First-principles data

At the r2SCAN meta-GGA level, NiTeO (P4/nmm, tetragonal) (remark: doubtful: a missing or small moment may come from starting with too little spin, or none) shows a density of states within about 0.4 eV of the Fermi energy of 0.649 states/eV per atom.
According to HISS, NaLi3Be2Te4 (Cm, monoclinic) has a calculated energy band gap of 3.03 eV.
According to DFT-LDA, InZnAs2 (P2/m, monoclinic) has a calculated energy band gap of 0.00 eV.
At the HSE06 hybrid DFT level, CdHgZn2Se4 (P3m1) (at 4 GPa) shows a calculated energy band gap of 1.21 eV.
According to DFT (PBEsol), NaBiF4 (P4/mmm) has an average electron effective mass of 0.50 m_0.
At the vdW-DF-cx level, Ti3NiRh2 (P4/mmm, tetragonal) (lattice parameters set to Ti3IrRh2 values) shows a density of states within about 0.2 eV of the Fermi energy of 1.365 states/eV per atom.
At the DFT (PBEsol) level, Fe2IrAu (C2/m, monoclinic) shows an atomic volume of 13.6 Å³/atom.
At the DFT-LDA level, Nb2Pd2LiAg (Amm2) (on the lattice of Zr2Pd2LiAg) shows a density of states within about 0.2 eV of the Fermi energy of 0.796 states/eV per atom.
At the PBE0 level, lanthanum silver oxysulfide (Cmme, orthorhombic) shows a calculated minimum direct energy gap of 3.510 eV.
At the r2SCAN+D3(BJ) level, Hf2Ti2SSe7 (P3m1, trigonal) (biaxial ε∥ = +1%, (0001) plane) (remark: without LO-TO splitting) shows a highest phonon wavenumber at q = 0 (without LO–TO splitting) of 316 cm^-1.
At the r2SCAN meta-GGA level, SrMg2Hf2O7 (I4/mmm, tetragonal) shows an average electron effective mass of 0.53 m_0.
At the rVV10 level, HfZrPt2S8 (C2/m, monoclinic) (remark: doubtful) shows a hole conductivity effective mass (directional harmonic mean) of 0.878 m_0.